| Compound | Symmetry | Method | Remark | Electrical resistivity at 300 K [μΩ-cm] |
|---|---|---|---|---|
| Y3SnC | Pm-3m | r2SCAN | - | 33.0 |
| Sc3Cu4Ge4 | Immm | r2SCAN | - | 20.0 |
| Pt₄Si | P4/nmm | PBEsol+SOC | - | 12.0 |
| DyNi₄As₂ | P4₂/mnm | r2SCAN | - | 40.0 |
| Sr₂PdAu₃Al₄ | P4̄m2 | PBEsol+SOC | - | 30.0 |
| UPd₂Si₂ | I4/mmm | PBEsol | - | 65.0 |
| Mo₂BC | Cmcm | r2SCAN | Its bands change steeply within kT of the Fermi level, as in a semimetal, so the values depend strongly on where the functional puts the bands' edges | 42.0 |
| Y2NiCu3Ga4 | P-4m2 | r2SCAN | - | 21.0 |